r2SCAN ΔSCF on r2SCAN+rVV10 geometries predicts that a Cl atom (bonded to Hf) of intact adsorbed HfCl4 on bare h-La<sub>2</sub>O<sub>3</sub>(0001) (areal coverage of 0.83 per square nanometer) (remark: its lab check passed, but had no case like this; a little less sure, as it converged slowly) has a Cl 2p3/2 binding energy (referenced to the vacuum level of the adsorbate-free surface, calibrated to one measured line) of 203.32 eV.

LAK on r2SCAN geometries predicts that a Zn atom (bonded to 4 O; 3.57 Å from the defect) at interstitial H (charge -1; as H on metal; nearest metals Zn at 1.7 Å, Zn at 1.7 Å, In at 3.2 Å, In at 3.2 Å and Zn at 3.5 Å) in amorphous oxide with a metal composition of In:Ga:Zn = 2:1:2 (remark: such values missed their lab check; a learned potential made the glass; usually not the lowest form at this charge) has a C_Q(⁶⁷Zn) of 22.5 MHz.

r²SCAN predicts that a Zn atom (neighbours O at 1.94, 2.00, 2.09 and 2.20 Å; H at 1.81 Å; nearest metal Zn at 2.82 Å; 1.81 Å from the defect) at interstitial H (charge -1; as H on metal; nearest metals Zn at 1.8 Å, Ga at 1.8 Å, Zn at 2.2 Å, Zn at 2.5 Å and Zn at 2.7 Å) in amorphous In-Ga-Zn oxide (In:Ga:Zn = 1:1:4) (remark: not checked against measurements; a learned potential made the glass; usually not the lowest form at this charge; without the cell's charged background, about 0.2 eV higher per unit of positive charge; with the core hole its sign may differ) has an initial-state Zn 1s core-level binding energy shift relative to the Zn average in the defect-free film of 0.36 eV and a change in the atom's initial-state Zn 1s binding energy on introducing the defect of -0.04 eV.

r2SCAN+rVV10//rev-vdW-DF2 gives the reaction Ni(tmeda)Cl2* + Al(N(CH3)2)2* → Ni(tmeda)Cl* + Al(N(CH3)2)2Cl* on Al-terminated NiAl(100) (tmeda: tetramethylethylenediamine) (remark: the same calculation in rev-vdW-DF2 missed its lab check; the barrier may be far too high, as the path may not begin at the reactant's lowest pose) an activation energy E<sub>a</sub> (reference: reactants adsorbed separately) of 1.45 eV.